{"formula": "NaScTi2O6", "sg": "R-3", "xc": "PBE0", "computed VBM–CBM gap [eV]": 6.14}
{"formula": "Au8Si3", "sg": "Ibam, no. 72", "case": "(011) facet", "xc": "r2SCAN", "surface formation energy [J m⁻²]": 0.24}
{"formula": "SrCaPb2O6", "sg": "R3, no. 146", "xc": "HSE06", "cell volume per atom [Å³ per atom]": 15.0}
{"formula": "ErHgSn", "sg": "P6_3mc, no. 186", "xc": "r2SCAN", "D_calc [g cm⁻³]": 11.03, "formation energy ΔEcp relative to the most competing phases [meV/atom]": 101, "density of states at the Fermi level [per eV per atom]": 0.34}
{"formula": "BaMg2BiSb", "sg": "Pnma, no. 62", "case": "(101) facet", "xc": "r2SCAN", "surface formation energy [J m⁻²]": 0.58}
{"formula": "Cs2GeTe3", "sg": "C2/m, no. 12", "case": "(11-2) facet", "xc": "r2SCAN+rVV10", "surface formation energy [J m⁻²]": 0.23}
{"formula": "FePt3O6", "sg": "Cmmm", "xc": "r2SCAN+U", "incompressibility [GPa]": 220}
{"formula": "Hg2CdSe2S", "sg": "Cmc2_1, no. 36", "xc": "r2SCAN+rVV10 with the gap of HSE06, with independent particles", "film extinction coefficient at 365 nm": 0.94, "index of refraction of the film at 365 nm": 2.94}
{"formula": "In2Ga2SiTe4", "sg": "P-4, no. 81", "xc": "r2SCAN+rVV10", "D_calc [g cm⁻³]": 5.36, "cohesive energy (E_coh) [eV/atom]": 3.24}
{"formula": "Ag3Cd3Ga11Te20", "sg": "P1", "xc": "r2SCAN+rVV10", "formation energy [eV/atom]": -0.36}
{"formula": "LiNbB4", "sg": "Immm, no. 71", "case": "spin-orbit: if heavy", "xc": "r2SCAN", "ω_log (r2SCAN, with any SOC correction) [meV]": 45.5, "London magnetic penetration depth of the defect-free crystal (r2SCAN plus any SOC correction) [nm]": 46, "clean-limit coherence length (r2SCAN, with any SOC correction) [nm]": 595, "spread of the SC gap Δ(k) over the FS (r2SCAN, incl. any SOC correction) [%]": 90, "λ⟨ω²⟩ (r2SCAN, with any SOC correction) [meV²]": 1420}
{"formula": "TiGe2O6", "sg": "P42/mnm", "xc": "r2SCAN+U", "G-modulus [GPa]": 138, "elastic modulus [GPa]": 348}
{"formula": "hexagonal W2N3", "xc": "r2SCAN", "energy width of the hyperbolic regime [eV]": 0.00, "C*": 8, "lightness index L*": 65, "a* (redness/greenness)": 2, "yellowness (b*)": -7, "smallest principal plasma frequency ħω_p [eV]": 2.10}
{"formula": "Ti4VB4C3", "sg": "P-3m1, no. 164", "xc": "r2SCAN", "room-temperature resistivity [μΩ cm]": 20.8}
{"formula": "PrFeOS2", "sg": "Pbcm, no. 57", "case": "double counting: fixed, bands: pbesol, kelvin: 600, wavelength: 633", "xc": "PBEsol+DMFT at 600 K with no U on the anions and a fixed double counting", "remark": "as a metal, which may be false; 4f levels left out", "band gap in the paramagnetic state (DMFT optics) [eV]": 0.0, "R(633 nm) from DMFT [%]": 29, "α(633 nm) from DMFT [per μm]": 28.4, "conductivity spectral weight from 0 to 0.5 eV in DMFT, normalised to its band-theory value [%]": 30, "α_sol (flat metal surface, DMFT) [%]": 66, "DMFT luminous transmittance of a 10 nm thick metallic film [%]": 58}
{"formula": "Cs3AlO3", "sg": "P2_1/c, no. 14", "xc": "r2SCAN", "G-modulus [GPa]": 10, "elastic modulus [GPa]": 26}
{"formula": "BaV4O11", "sg": "Cmc2_1, no. 36", "case": "(110) facet, alternate slab termination", "xc": "r2SCAN+U", "surface formation energy [J m⁻²]": 0.16}
{"formula": "Mo2Co", "sg": "I4/mcm, no. 140", "xc": "r2SCAN", "formation energy [eV/atom]": 0.13}
{"formula": "LuZn3Hf3F21", "sg": "Cmc2_1, no. 36", "xc": "PBE0", "cell volume per atom [Å³ per atom]": 16.7}
{"formula": "MgZnO2", "sg": "P-4m2", "xc": "r2SCAN", "incompressibility [GPa]": 137}
{"formula": "Be3CoS4", "sg": "P3m1, no. 156", "xc": "Boltzmann equation in r2SCAN", "r2SCAN BTE coherent share of κ_lat at 300 K [%]": 0.42, "average phonon linewidth-to-frequency ratio at 300 K from the Boltzmann transport equation with r2SCAN [%]": 0.45}
{"formula": "Nb4VC5", "sg": "I4/m, no. 87", "xc": "r2SCAN", "G-modulus [GPa]": 200, "elastic modulus [GPa]": 489}
{"formula": "BeGeN2", "sg": "Pna21", "xc": "r2SCAN", "G-modulus [GPa]": 157, "elastic modulus [GPa]": 377}
{"formula": "ScHfN2", "sg": "I41/amd", "xc": "r2SCAN", "ρph(300 K) along the best-conducting direction (r2SCAN) [μΩ cm]": 10.60}
{"formula": "ThFeCo3Sn3Sb9", "sg": "R3, no. 146", "xc": "r2SCAN+rVV10", "D_calc [g cm⁻³]": 8.54, "formation energy ΔEcp relative to the most competing phases [meV/atom]": 71, "cohesive energy (E_coh) [eV/atom]": 3.83}
{"formula": "Fe4CoAlSi4", "sg": "R3m", "xc": "r2SCAN", "remark": "the magnetic order is undecided", "magnetic moment per atom [μ_B/atom]": 0.00}
{"formula": "BaSrMgIrO6", "sg": "F-43m", "case": "(311) surface", "xc": "r2SCAN", "remark": "may be polar", "surface formation energy [J m⁻²]": 1.34}
{"formula": "Cs2Mg8Te9", "sg": "Pm-3m, no. 221", "xc": "r2SCAN+rVV10", "G-modulus [GPa]": 10, "elastic modulus [GPa]": 26}
{"formula": "Bi8TiF6", "sg": "C2/m, no. 12", "xc": "HSE06", "computed minimum direct band gap [eV]": 1.53}
{"formula": "Sc3Zr4Tc16Zn", "sg": "P3m1, no. 156", "case": "spin-orbit: if heavy", "xc": "r2SCAN with the coupling to phonons", "Sommerfeld coefficient γ (r2SCAN, SOC-corrected where applicable) [mJ/(mol K²)]": 135.54}
{"formula": "Mg3GeSbN5", "sg": "P21", "xc": "r2SCAN+rVV10", "cell volume per atom [Å³ per atom]": 12.7}
{"formula": "Ti5WO13", "sg": "P-1, no. 2", "xc": "HSE06", "formation energy [eV/atom]": -2.93}